Calculated properties

Calculations on AgPt₅ [Cmmm, No. 65] with WC yield a density of states within about 0.2 eV of the Fermi level of 1.144 states/eV per atom.

With DFT-LDA, we obtain for L12 AgPt₃ (remark: doubtful) a density of states within about 0.2 eV of the Fermi level of 0.950 states/eV per atom.

With rVV10, we obtain for HfTiZr4Sn4 [P4/m] (on the lattice of HfTiZr4Ga4) a density of states within about 0.2 eV of the Fermi level of 0.849 states/eV per atom.

With DFT (r2SCAN), we obtain for Pt [Fm-3m] a density of states within about 0.2 eV of the Fermi level of 1.771 states/eV per atom, a mean Fermi velocity of 4.286 10⁵ m/s, a shear modulus (Hill average) of 52.61 GPa, a Young's modulus (Hill average) of 148.3 GPa, an elastic constant C11 of 333.1 GPa and an elastic constant C12 of 244.3 GPa. Measurements on it find a shear modulus of 61.2 GPa (fcc), a Young's modulus of 171 GPa (face-centered cubic), a C11 of 346.7 GPa (single crystal, 300 K) and a C12 of 251 GPa (cubic, single crystal, 298 K).

With DFT (r2SCAN), we obtain for Sc₄As₂SbSe [P2/m, No. 10] a density of states within about 0.2 eV of the Fermi level of 0.282 states/eV per atom.

With GFN1-xTB (tight binding), we obtain for Ti₄O₅ [I4/m, No. 87] a density of states within about 0.2 eV of the Fermi level of 2.207 states/eV per atom.

Calculations on Cu₄Ni₃Ru [Cmm2, No. 35] with DFT (PBEsol) yield a density of states within about 0.2 eV of the Fermi level of 1.214 states/eV per atom, a spin polarisation near the Fermi level of -28.29 % and a largest spin moment on one atom of 0.324 μB.

Calculations on PdPt₄MgSb [P4/mmm, No. 123] (-0.75% biaxial strain in the (001) plane) with v2-sregTM yield a density of states within about 0.2 eV of the Fermi level of 0.360 states/eV per atom.